First-principles data

| formula | space group | system | method | remark | result |
|---|---|---|---|---|---|
| YPtSi | Pnma, No. 62 | Lu-on-Y substitution, 1 in 8 | r2SCAN+SOC | doubtful: it includes the strain energy of another functional's geometry | substitution energy 0.1 eV |
| Ba4Mg5Y | - | (110) film, about 12 Å thick (on the ordered crystal's own axes), with Ca for the outermost Ba | r2SCAN | - | work function 3.0 eV |
| Ba<sub>3</sub>MgGe<sub>2</sub> | Ibam, No. 72 | (0 1 0) facet, 7.7 Å film | r2SCAN+D3(BJ) | - | electron affinity 1.6 eV |
| Zr4Pt2NiPd | Pm | - | PBEsol | - | formation energy -0.8 eV per atom |